Calculated properties

## SrCd4S5 (R-3m, no. 166)
DFT (PBEsol) results
energy of formation: -0.84 eV per atom